| formula | symmetry | system | functional | remark | result |
|---|---|---|---|---|---|
| a free-standing (11-20) film of 8 cation layers cut from α (corundum, R-3c) Al2O3 | - | indexed on a 4.8 × 4.8 × 13.0 Å cell, bare | r2SCAN+rVV10 | not checked against measurements | spacing between cation layers 1 and 2 (counted from the surface, mean of both faces) 2.358 Å; spacing between cation layers 2 and 3 (counted from the surface, mean of both faces) 2.381 Å; spacing between cation layers 3 and 4 (counted from the surface, mean of both faces) 2.374 Å; spacing between cation layers 4 and 5 (counted from the surface, mean of both faces) 2.374 Å |
| first transition state in the aqueous cleavage of the Si-N bond of Si(NHSiH3)2F-NHSiH3 (a cluster model of silicon nitride) by HF2⁻ with NH4⁺ | - | 3 further explicit waters, etchant at 1 mol/L, its parts already together, associative path; at this point: Si-F forms | ωB97M-V/SMD//B3LYP-D4 | - | Si-N Wiberg bond order (bond to the leaving group) 0.78; intrinsic atomic orbital charge on the central Si 1.82 e; intrinsic atomic orbital charge on the leaving N -1.19 e; Si-F Wiberg bond order (forming bond) 0.14 |
| cubic Pt (platinum) | Fm-3m, No. 225 | Cl interstitial migration, Cl2 pressure of 1 bar, dilute limit assumed, compound phases excluded | PBEsol + harmonic transition-state theory on rescaled r2SCAN geometries and vibrations | not checked against measurements; run without spin, though r2SCAN would give the crystal moments; the small cell strains the interstitial, raising its energy; the small cell strains the saddle, raising its energy | log10 of the permeability in atoms/(m s) (100 °C) -68.9; log10 of the permeability in atoms/(m s) (400 °C) -30.3; log10 of the permeability in atoms/(m s) (800 °C) -12.3 |
| GeCl4 adsorbed on OH-terminated amorphous HfO2 (6.7 OH nm⁻²) | - | coverage 0.84 per nm², reacted: split into GeCl3 (on O) and Cl (on Hf), 1 Ge-Cl bond opened | ωB97M-V//r2SCAN+rVV10 | not checked against measurements; one small patch, and a learned potential made the glass; other products may be lower | reactive adsorption energy from the gas (negative if exothermic) -1.55 eV |